Within DFT (r2SCAN), an O atom (bonded to 1 In, 1 Ga and 1 Zn; 3.66 Å from the defect) at an O vacancy (charge 0; the missing O was bonded to 2 In, 1 Ga and 1 Zn; nearest metals Ga at 1.5 Å, Zn at 1.8 Å, In at 2.0 Å, In at 2.5 Å and Zn at 3.3 Å) in non-crystalline InGaZnO4 formed by cooling at 3 kelvin per picosecond (remark: not checked against measurements; a learned potential made the glass; with the core hole its sign may differ) is found to have an initial-state O 1s binding-energy shift (relative to its element's mean in the defect-free film) of 0.06 eV and an initial-state O 1s binding-energy shift (relative to the same atom without the defect) of -0.05 eV.
An O atom (bonded to 1 In and 2 Zn; 2.76 Å from the defect) at interstitial H (charge +1; as a hydroxyl; nearest metals Ga at 2.3 Å, Zn at 2.5 Å, In at 2.6 Å, In at 2.9 Å and Ga at 2.9 Å) in amorphous InGaZnO_x (In/Ga/Zn molar ratio 1/3/6) was studied in DFT (r2SCAN) (remark: not checked against measurements; a learned potential made the glass; without the cell's charged background, about 0.2 eV higher per unit of positive charge; with the core hole its sign may differ), where its initial-state O 1s binding-energy shift (relative to its element's mean in the defect-free film) equals -0.50 eV and its initial-state O 1s binding-energy shift (relative to the same atom without the defect) equals 0.11 eV.
An O atom (bonded to 3 Ga; 2.80 Å from the defect) at an O vacancy holding two H (charge +2; as one H on metal and a hydroxyl; the missing O was bonded to 2 Ga and 2 Zn; nearest metals Ga at 1.8 Å, Zn at 2.2 Å, Ga at 2.3 Å, Zn at 2.5 Å and Ga at 3.2 Å) in amorphous gallium zinc oxide with an atomic Ga:Zn ratio of 5:1 was studied in DFT (r2SCAN) (remark: not checked against measurements; a learned potential made the glass; without the cell's charged background, about 0.2 eV higher per unit of positive charge; with the core hole its sign may differ), where its initial-state O 1s binding-energy shift (relative to its element's mean in the defect-free film) equals 0.38 eV and its initial-state O 1s binding-energy shift (relative to the same atom without the defect) equals 0.38 eV.
An O atom (bonded to 2 In and 2 Zn; 3.26 Å from the defect) at an O vacancy holding one H (charge -1; as H on metal; the missing O was bonded to 2 In and 1 Ga; nearest metals In at 2.0 Å, In at 2.3 Å, Ga at 2.4 Å, Ga at 3.0 Å and Zn at 3.5 Å) in amorphous In-Ga-Zn oxide (In:Ga:Zn = 3:1:2) was studied in DFT (r2SCAN) (remark: not checked against measurements; a learned potential made the glass; metals trap two of the electrons, and in HSE06 such forms are almost never as stable as charge +1; without the cell's charged background, about 0.2 eV higher per unit of positive charge; with the core hole its sign may differ), where its initial-state O 1s binding-energy shift (relative to its element's mean in the defect-free film) equals -0.12 eV and its initial-state O 1s binding-energy shift (relative to the same atom without the defect) equals -0.10 eV.
Within DFT (r2SCAN), an O atom (bonded to 1 Ga and 2 Zn; 2.92 Å from the defect) at interstitial H (charge -1; as a hydroxyl; nearest metals Zn at 2.4 Å, Ga at 2.6 Å, Ga at 2.7 Å, Zn at 3.0 Å and Ga at 3.0 Å) in amorphous InGaZnO_x (In/Ga/Zn molar ratio 1/1/2) (remark: not checked against measurements; a learned potential made the glass; metals trap two of the electrons, and in HSE06 such forms are almost never as stable as charge +1; without the cell's charged background, about 0.2 eV higher per unit of positive charge; with the core hole its sign may differ) is found to have an initial-state O 1s binding-energy shift (relative to its element's mean in the defect-free film) of -0.46 eV and an initial-state O 1s binding-energy shift (relative to the same atom without the defect) of 0.05 eV.
Within DFT (r2SCAN), an O atom (bonded to 2 In and 1 Ga; 3.53 Å from the defect) at an O vacancy holding two H (charge 0; as two H on metals; the missing O was bonded to 3 In and 1 Zn; nearest metals Zn at 2.1 Å, In at 2.2 Å, In at 2.3 Å, In at 2.5 Å and Zn at 3.1 Å) in amorphous InGaZnO_x (In/Ga/Zn molar ratio 4/2/3) (remark: not checked against measurements; a learned potential made the glass; with the core hole its sign may differ) is found to have an initial-state O 1s binding-energy shift (relative to its element's mean in the defect-free film) of 0.30 eV and an initial-state O 1s binding-energy shift (relative to the same atom without the defect) of 0.01 eV.
Within DFT (r2SCAN), an O atom (bonded to 1 In and 2 Zn; 3.44 Å from the defect) at an O vacancy holding one H (charge -1; as H on metal; the missing O was bonded to 1 Ga and 2 Zn; nearest metals Zn at 1.6 Å, Ga at 1.6 Å, Zn at 2.2 Å, Zn at 2.6 Å and In at 3.3 Å) in amorphous InGaZnO_x (In/Ga/Zn molar ratio 2/1/1) (remark: not checked against measurements; a learned potential made the glass; the structure isn't a minimum in HSE06; it may ionize in a larger cell; metals trap two of the electrons, and in HSE06 such forms are almost never as stable as charge +1; without the cell's charged background, about 0.2 eV higher per unit of positive charge; with the core hole its sign may differ) is found to have an initial-state O 1s binding-energy shift (relative to its element's mean in the defect-free film) of -0.61 eV and an initial-state O 1s binding-energy shift (relative to the same atom without the defect) of 0.19 eV.
Within DFT (r2SCAN), an O atom (bonded to 3 In; to 3 In and 1 Zn without the defect; 3.31 Å from the defect) at interstitial H (charge -1; as H on metal; nearest metals In at 1.8 Å, In at 2.0 Å, Ga at 3.2 Å, In at 3.3 Å and Zn at 3.5 Å) in amorphous InGaZnO_x (In/Ga/Zn molar ratio 10/1/1) (remark: not checked against measurements; a learned potential made the glass; usually not the lowest form at this charge; without the cell's charged background, about 0.2 eV higher per unit of positive charge; with the core hole its sign may differ) is found to have an initial-state O 1s binding-energy shift (relative to its element's mean in the defect-free film) of -0.14 eV and an initial-state O 1s binding-energy shift (relative to the same atom without the defect) of -0.24 eV.